Computed values

Crystal, Symmetry, Method, Result
In5RhLu, P4/mmm, r²SCAN, ρλ along the worst axis 23.0 ×10⁻¹⁶ Ω m²
SnCuBaP, P4/nmm, r²SCAN+rVV10, main component Vzz of the EFG tensor at Ba -3.43 ×10²¹ V/m²; Ba quadrupolar asymmetry parameter ηQ 0.00; absolute value of the nuclear quadrupole coupling constant of barium 19.6 MHz; highest nuclear quadrupole resonance frequency of barium 9.78 MHz; main component Vzz of the EFG tensor at Cu 0.42 ×10²¹ V/m²; Cu quadrupolar asymmetry parameter ηQ 0.00
CeCaK2O4, P2/m, r²SCAN, conduction-band effective mass along b 10 m_e
MgAg9Zn2, P4/mmm, r²SCAN, imaginary part of the dielectric constant due to interband transitions at 0.5 eV 50; imaginary part of the dielectric constant due to interband transitions at 0.75 eV 16; imaginary part of the dielectric constant due to interband transitions at 1 eV 6.7; imaginary part of the dielectric constant due to interband transitions at 1.25 eV 3.7; imaginary part of the dielectric constant due to interband transitions at 1.5 eV 2.3; imaginary part of the dielectric constant due to interband transitions at 2 eV 2.0